r2SCAN+rVV10 run on 2×1-reconstructed Si0.5Ge0.5(100) surface, one H per dimer atom, after 3.3 H per square nanometre are replaced by F, removal of one surface atom as SiF(g), surface unit cell of 1.23 nm² (remark: not checked against measurements; an upper bound; one random arrangement of the alloy) finished: lowest-energy removal cost among the sites examined, any ligands taken off the surface = 5.71 eV
rev-vdW-DF2//r2SCAN+rVV10 run on (2×1) Si(100) with H on every dimer atom, one each, plus 2.5 adsorbed HCl per nm², removal of one surface atom as SiCl2(g), surface unit cell of 1.18 nm² (remark: not checked against measurements; a rebuilt layer, which a real surface needn't reach; an upper bound) finished: lowest-energy removal cost among the sites examined, any ligands taken off the surface = 1.80 eV
r2SCAN+rVV10 run on initially clean Ge(100)-p(2×2) with buckled dimers after adsorption of 6.3 Cl atoms per nm², removal of one surface atom as GeCl2(g), surface unit cell of 1.28 nm² (remark: not checked against measurements; an upper bound) finished: lowest-energy removal cost among the sites examined, any ligands taken off the surface = 3.69 eV
r2SCAN+rVV10 run on Cl adsorbed on clean Al(111), coverage 3.6 nm⁻², removal of one surface atom as AlCl(g), surface unit cell of 0.83 nm² (remark: not checked against measurements; a rebuilt layer, which a real surface needn't reach; an upper bound) finished: lowest-energy removal cost among the sites examined, any ligands taken off the surface = 2.06 eV
HSE06//r2SCAN+rVV10 run on initially clean, siloxane-terminated α-quartz SiO2(0001) surface after adsorption of 3.5 HCl molecules per nm², removal of one surface atom as H2O(g), surface unit cell of 1.44 nm² (remark: not checked against measurements; a rebuilt layer, which a real surface needn't reach; an upper bound) finished: lowest-energy removal cost among the sites examined, any ligands taken off the surface = 1.11 eV
rev-vdW-DF2//r2SCAN+rVV10 run on H adsorbed on clean Cu(100), coverage 11.8 nm⁻², removal of one surface atom as CuH(g), surface unit cell of 1.01 nm² (remark: not checked against measurements; an upper bound) finished: lowest-energy removal cost among the sites examined, any ligands taken off the surface = 3.36 eV
rev-vdW-DF2//r2SCAN+rVV10 run on initially bare a-InGaZnO4 with 7.7 HBr adsorbed per nm², removal of one surface atom as GaBr3(g), surface unit cell of 1.16 nm² (remark: not checked against measurements; a rebuilt layer, which a real surface needn't reach; an upper bound; one patch of a glass that a learned potential made) finished: lowest-energy removal cost among the sites examined, any ligands taken off the surface = 2.10 eV
r2SCAN+rVV10 run on hydroxylated monoclinic HfO2(001), with 7.6 bridging OH per nm², after replacing 5.7 OH per nm² by F, removal of one surface atom as HfF4(g), 1.05 nm² cell (remark: not checked against measurements; an upper bound) finished: lowest-energy removal cost among the sites examined, any ligands taken off the surface = 6.40 eV